| Compound | Space group | Method | Remark | Result |
|---|---|---|---|---|
| AsCa2Cd2I2Sb | Fmm2, No. 42 | PBE | doubtful | orientationally averaged effective hole mass (harmonic average) 1.757 m0 |
| MgO6Sn2Zn | R3, No. 146 | PBE | - | orientationally averaged effective hole mass (harmonic average) 2.174 m0; G_H 57.90 GPa; E_VRH 152.8 GPa; second-order elastic constant C11 268.3 GPa; second-order elastic constant C12 121.5 GPa; second-order elastic constant C13 77.37 GPa |
| HfSn2GeO8 | Immm | PBE | - | orientationally averaged effective hole mass (harmonic average) 1.611 m0 |
| MoSeTe | Cm, No. 8 | r2SCAN | - | orientationally averaged effective hole mass (harmonic average) 1.371 m0 |